At the rVV10 level, neutral Se on the Ga site (SeGa) (site 4 of 4) in Ga2TeSe (space group P-1) (32-atom cell, from the pure elements) shows a defect formation energy of 1.70 eV.
At the PET-OMat-S (machine-learned potential) level, Sc4Pd5Ag (space group P4/mmm) (remark: without LO-TO splitting) shows a highest phonon wavenumber at q = 0 (without LO–TO splitting) of 255 cm^-1.
At the r2SCAN level, neutral Ni on the Ge site (NiGe) in manganese nickel germanide (Mn2Ni5Ge) (space group Pbam) (32-atom cell, from the pure elements) shows a defect formation energy of 0.62 eV.
At the SevenNet-0 (machine-learned potential) level, the (110) surface of rubidium mercury bromide (RbHgBr3) (space group C2/m) (8.3 Å film) shows a surface formation energy of 0.05 J m⁻².
At the PBEsol level, Y substituting for Ba in BaPtGa2 (space group R-3m) (1 in 8) shows a density of states N(E) averaged over approximately EF ± 0.4 eV of 0.661 states/eV per atom.
According to HISS, the (001) surface of AgCuSb (space group P4/nmm) (12.6 Å film) (remark: doubtful: it includes the strain energy of another functional's geometry) has a surface formation energy of 0.50 J m⁻².
At the r2SCAN level, MgAg2TeSe4 (space group Imma) shows a density of states N(E) averaged over approximately EF ± 0.4 eV of 0.273 states/eV per atom.
According to r2SCAN, the (100) surface of Cs2PbF2Cl2 (space group I4/mmm) (9.7 Å film) has a calculated direct band gap of 4.365 eV.
According to PBEsol+DMFT, substitutional Mn on the Mg site (MnMg) in magnesium nickel nitride (MgNiN) (space group P4_2/mmc) (1 in 8) has a largest long-lived d-shell local moment in the paramagnetic state of 2.496 μ_B and a max. d-shell μ_inst of 3.005 μ_B.
At the DD-r2SCANH level, a neutral Se vacancy in Rb3TaS2Se2 (space group Fmm2) (32-atom cell) (remark: doubtful) shows a calculated widest gap in the density of states around EF of 2.398 eV.
At the HSE06 level, the (010) surface of cesium thallium copper chloride (CsTlCu2Cl4) (space group I222) (11.9 Å film) shows an ionisation energy of 6.79 eV.
According to HSE06, a neutral Si-site vacancy (VSi) in molybdenum iridium silicide (MoIrSi) (space group Pnma) (24-atom cell) has a density of states N(E) averaged over approximately EF ± 0.4 eV of 0.456 states/eV per atom.